First-principles data

compound; space group; method; result
AcCoOsO₆; P312; r²SCAN+U; V/N 13.3 Å^3/atom
InSb₃Se₆; P2₁/m; r²SCAN+rVV10; "Se 4p orbital occupancy per atom 4.5; band center ε_4p − E_VBM of occupied Se states -3.10 eV"